Relaxed structures from a DFT study of the reaction MoO2Br2* → MoOBr2* + O* on Si-terminated tetragonal MoSi2(112) precovered with 6.5 CH3 per nm²

They can include metastable forms and reference structures, such as a clean host or a free molecule. Learned potentials proposed many of the starting structures, and made any amorphous part.

A slab (C8H24Mo24Si60), relaxed in rev-vdW-DF2 with the first 48 atoms held:
116
Lattice="12.8556 0 0 -3.222 9.6417 0 0 0 25" pbc="T T F"
Si 3.178 3.18 6
Si 9.606 3.18 6
Si -0.039 6.394 6
Si 6.389 6.394 6
Si 3.172 9.608 6
Si 9.6 9.608 6
Si 5.609 2.397 6.673
Si 12.036 2.397 6.673
Si 2.392 5.611 6.673
Si 8.82 5.611 6.673
Si -0.825 8.825 6.673
Si 5.603 8.825 6.673
Mo 1.581 1.583 7.321
Mo 8.009 1.583 7.321
Mo 4.793 4.797 7.321
Mo 11.22 4.797 7.321
Mo 1.576 8.011 7.321
Mo 8.004 8.011 7.321
Si 3.982 0.769 7.968
Si 10.41 0.769 7.968
Si 0.765 3.983 7.968
Si 7.193 3.983 7.968
Si 3.977 7.197 7.968
Si 10.404 7.197 7.968
Si 3.196 3.199 8.641
Si 9.624 3.199 8.641
Si -0.02 6.413 8.641
Si 6.407 6.413 8.641
Si 3.191 9.627 8.641
Si 9.619 9.627 8.641
Mo 5.597 2.385 9.289
Mo 12.024 2.385 9.289
Mo 2.38 5.599 9.289
Mo 8.808 5.599 9.289
Mo -0.836 8.813 9.289
Mo 5.591 8.813 9.289
Si 1.57 1.571 9.937
Si 7.997 1.571 9.937
Si 4.781 4.785 9.937
Si 11.209 4.785 9.937
Si 1.564 7.999 9.937
Si 7.992 7.999 9.937
Si 4 0.787 10.609
Si 10.428 0.787 10.609
Si 0.784 4.001 10.609
Si 7.212 4.001 10.609
Si 3.995 7.215 10.609
Si 10.423 7.215 10.609
Mo 3.193 3.184 11.242
Mo -0.038 6.411 11.22
Mo 3.199 9.632 11.246
Mo 9.602 9.621 11.208
Mo 9.636 3.189 11.292
Mo 6.412 6.42 11.254
Si 5.621 2.399 11.845
Si 2.365 5.625 11.873
Si 8.828 5.628 11.879
Si -0.865 8.818 11.903
Si 5.614 8.835 11.884
Si 12.03 2.385 11.959
Si 1.655 1.529 12.633
Si 8.009 1.562 12.722
Si -1.568 4.85 12.73
Si 8.049 8.071 12.662
Si 4.757 4.803 12.755
Si 1.539 7.969 12.776
Mo 4.048 0.79 13.137
Mo 0.837 4.016 13.102
Mo 7.198 4.026 13.128
Mo 3.985 7.216 13.107
Mo 10.444 0.761 13.229
Mo 10.422 7.245 13.156
Si 3.165 3.184 13.821
Si 9.512 3.356 13.796
Si 6.39 6.41 13.806
Si 3.198 9.566 13.816
Si 5.597 2.47 14.304
Si 0.069 1.948 14.449
Si -0.203 6.137 14.362
Si -0.564 8.639 14.442
Si 2.382 5.705 14.467
Si 8.733 5.735 14.539
Si 5.617 8.742 14.496
Si 9.373 9.219 14.458
H 10.287 1.185 15.227
C 9.97 2.284 15.305
H 9.02 2.222 15.862
H 10.735 2.754 15.937
H -1.312 4.779 16.146
C -0.772 5.737 16.162
C 0.388 2.305 16.313
C 2.715 5.627 16.35
H 8.352 7.949 16.331
C 8.93 8.88 16.295
C -0.278 8.992 16.307
H 1.469 2.125 16.447
C 8.575 5.469 16.443
C 5.412 8.753 16.398
H 2.796 0.424 16.493
H 3.8 5.495 16.493
H -1.464 6.5 16.537
H 0.781 8.767 16.514
H 0.201 3.359 16.55
H 11.539 0.028 16.749
H 8.727 4.405 16.68
H 4.513 8.174 16.654
H 8.507 0.134 16.786
H 2.187 4.801 16.847
H 7.557 5.734 16.768
H 2.424 6.579 16.824
H 0.069 5.656 16.867
H 6.278 8.3 16.9
H 9.83 8.741 16.914
H -0.155 1.668 17.021
H 9.298 6.057 17.021
H -0.903 8.414 17
